Simulation summary

According to vdW-DF-cx, the (11$\bar{2}$0) surface plane of TiNiAl$_{2}$ in P3m1, no. 156 (9.8 Å film) has an electronic density of states near the Fermi level (within about 0.2 eV) of 0.808 states/eV per atom.